{"compound": "CuMgSi", "space_group": "P4/nmm", "method": "DFT (r2SCAN)", "copper 3d density of states at the Fermi energy per eV per copper atom": 0.12, "silicon 3p density of states at the Fermi energy per eV per silicon atom": 0.57}